DFT results

r²SCAN predicts that TiFeCuGa (F-43m) has a maximum spin moment within an atomic sphere of 2.01 μ_B.
r²SCAN gives Ir12RhMn3 (P4/mmm) a maximum spin moment within an atomic sphere of 3.45 μ_B.
r²SCAN+rVV10 predicts that NpAc2Tl3Se6 (C2/m) has a maximum spin moment within an atomic sphere of 3.73 μ_B.
r²SCAN+U predicts that Mn2LaBaO5 (P4/mmm) has a maximum spin moment within an atomic sphere of 3.68 μ_B.
r²SCAN+U predicts that Na2Co(SeO4)2·2H2O (P-1) has a maximum spin moment within an atomic sphere of 2.62 μ_B.
r²SCAN+rVV10 gives RbGdMnS3 (Cmcm) a maximum spin moment within an atomic sphere of 6.96 μ_B and a total energy of the lowest non-AM ordering minus that of the lowest AM ordering of -19 meV per magnetic atom.
r²SCAN gives MoMnCo (Imma) a maximum spin moment within an atomic sphere of 2.74 μ_B, an avg. spin splitting (VBM − 1 eV to VBM) of 0.109 eV, an average spin splitting in the lowest 1 eV of unoccupied states of 0.15 eV and a total energy of the lowest non-AM ordering minus that of the lowest AM ordering of 115 meV per magnetic atom.
r²SCAN+U gives Cu2CaBa2Tl2O8 (I4/mmm) a maximum spin moment within an atomic sphere of 0.55 μ_B.
r²SCAN gives NpLi2N2 (P-3m1) a maximum spin moment within an atomic sphere of 2.70 μ_B.
r²SCAN predicts that CrUB4 (Pbam) has a maximum spin moment within an atomic sphere of 1.37 μ_B, an avg. spin splitting (VBM − 1 eV to VBM) of 0.025 eV, an average spin splitting in the lowest 1 eV of unoccupied states of 0.021 eV, a max. current spin polarization P_max of 29 % and a total energy of the lowest non-AM ordering minus that of the lowest AM ordering of 3.4 meV per magnetic atom.
r²SCAN gives Ga5Co6Ta (Cmmm) a maximum spin moment within an atomic sphere of 0.96 μ_B.
r²SCAN predicts that Y7S (Cmcm) has a maximum spin moment within an atomic sphere of 0.30 μ_B.
r²SCAN+U+rVV10 predicts that MnSr2Br6 (P2_1/c) has a maximum spin moment within an atomic sphere of 4.52 μ_B, an avg. spin splitting (VBM − 1 eV to VBM) of 0.012 eV, an average spin splitting in the lowest 1 eV of unoccupied states of 0.008 eV and a total energy of the lowest non-AM ordering minus that of the lowest AM ordering of 0.2 meV per magnetic atom.
r²SCAN gives PdV6Ge (Pm-3) a maximum spin moment within an atomic sphere of 0.85 μ_B.
r²SCAN predicts that Cr6MgP4 (P-6m2) has a maximum spin moment within an atomic sphere of 2.79 μ_B.
r²SCAN+U gives V2Ga4O9 (P-3c1) a maximum spin moment within an atomic sphere of 1.53 μ_B and a total energy of the lowest non-AM ordering minus that of the lowest AM ordering of -5.0 meV per magnetic atom.
r²SCAN+rVV10 gives HgGdRbS3 (Cmcm) a maximum spin moment within an atomic sphere of 6.96 μ_B and a total energy of the lowest non-AM ordering minus that of the lowest AM ordering of -1.3 meV per magnetic atom.
r²SCAN gives CrRh4Zn3 (Pmmm) a maximum spin moment within an atomic sphere of 2.73 μ_B.
r²SCAN+U predicts that Rb4U3PuO12 (C2/m) has a maximum spin moment within an atomic sphere of 3.59 μ_B.
r²SCAN predicts that ZrSc4Y (Amm2) has a maximum spin moment within an atomic sphere of 0.27 μ_B.
r²SCAN predicts that SrSnIrO6 (P-31c) has a maximum spin moment within an atomic sphere of 1.12 μ_B.
r²SCAN predicts that IrRh5Cr6 (Immm) has a maximum spin moment within an atomic sphere of 2.88 μ_B.
r²SCAN gives ZnIr2CoSc4 (R-3m) a maximum spin moment within an atomic sphere of 1.43 μ_B.
r²SCAN+U predicts that V2CrScO6 (P1) has a maximum spin moment within an atomic sphere of 2.41 μ_B.